Calculated properties

Sr5In2Bi [#140]
functional: DFT (r2SCAN)
relative change in magnetic moment per unit volumetric strain, (dM/M)/(dV/V): 0.05
bulk modulus: 24.4 GPa

SrAc2H4S2 [#139]
functional: DFT (r2SCAN)
electron DOS mass mde: 1.6 m₀
conduction-band effective DOS at room temperature: 5.2e+19 cm^-3
energy difference between the first and second conduction bands: 2.13 eV
effective mass of holes: 0.54 m₀
valence-band density-of-states effective mass: 0.76 m₀
VB effective density of states at room temperature: 1.7e+19 cm^-3

K2MgSiSe4 [#121]
functional: r2SCAN+rVV10
E_hull: 0.0 meV atom⁻¹
E_coh per atom: 3.63 eV per atom
crystal density: 3.57 g cm⁻³

FePd6Au3 [#11]
functional: DFT (r2SCAN)
nearest-neighbour Fe–Pd distance: 2.60 Å
minimum Pd–Pd interatomic distance: 2.68 Å
nearest-neighbour Pd–Au distance: 2.76 Å

Ti12Sn3Bi [#47]
functional: DFT (r2SCAN)
intraband plasma frequency: 2.50 eV
Fermi-surface rms average of vF: 2.36 ×10⁵ m/s
bulk resistivity × electron mean free path: 21.1 ×10⁻¹⁶ Ω m²
smallest intraband plasma frequency: 2.42 eV
maximum plasma frequency: 2.56 eV
ρλ product along the best axis: 19.6 ×10⁻¹⁶ Ω m²

Sc3CoNi [#59]
functional: DFT (r2SCAN)
average QTAIM charge of Sc: 1.35 e
average QTAIM charge of Co: -2.06 e
average QTAIM charge of Ni: -1.99 e

Zr5Zn3 [P4/mmm]
functional: DFT (r2SCAN)
interband contribution to ε2 at 0.5 eV: 43
interband contribution to ε2 at 0.75 eV: 41
interband contribution to ε2 at 1 eV: 31
interband contribution to ε2 at 1.25 eV: 27
interband contribution to ε2 at 1.5 eV: 25
interband contribution to ε2 at 2 eV: 26

Sr2DyNbO6 [#14]
functional: r2SCAN shifted to the HSE06 gap
static refractive index n(0): 2.01
electronic part of the relative permittivity (εel): 4.04
refractive index at 589 nm: 2.05
zero-frequency electronic birefringence Δn(0): 0.010
double refraction for 589 nm light: 0.011
νd: 32